DFT results

At the DFT-r2SCAN level, interstitial He in tetragonal TiAl [P4/mmm, tetragonal] (most stable site, He next to 1 Ti and 4 Al) (remark: run without spin, though r2SCAN would give the crystal moments) shows a Bader charge of He of -0.23 e and a Bader volume of He of 4.4 Å³.
At the r2SCAN+rVV10 level, one He atom in amorphous Y2Si2O7 (at one cell's lowest site, centred 2.56 Å from the nearest atom of the undisturbed glass, closest contact He to O 2.60 Å, at rest) (remark: a learned potential made the glass) shows a Bader charge of He of -0.02 e, a largest displacement of an atom of the glass of 0.04 Å and a strain energy of the glass of 0.01 eV.
At the DFT-r2SCAN level, a single He atom inserted into amorphous Ta₃₆Si₁₄N₅₀ (in one cell, at the highest saddle of the easiest endless path, with nearby atoms Ta 1.88, N 1.96, N 1.97, N 1.99, N 2.16, Ta 2.29, Ta 2.41 Å away) (remark: a learned potential made the glass) shows a Bader charge of He of -0.07 e, a rough partial volume of He of 0.0 Å³ and a largest displacement of a host atom (one of N) of 0.46 Å.
According to DFT-r2SCAN, an extra He atom in amorphous Ta2N (in one cell, at the highest saddle of the easiest endless path, with nearby atoms Ta 1.90, Ta 2.00, Ta 2.30 Å away) (remark: a learned potential made the glass) has a Bader charge of He of -0.15 e, a rough partial volume of He of 7.8 Å³ and a largest displacement of a host atom (one of Ta) of 0.26 Å.